- La3FeNiAu2 [No. 8]: PET-OMat-S (machine-learned potential) (remark: not the ground state) volume 24.5 Å³/atom
- ScNbCo4 [No. 216], +1% isotropic strain within the (110) plane: rMS-RPBEl volume 12.8 Å³/atom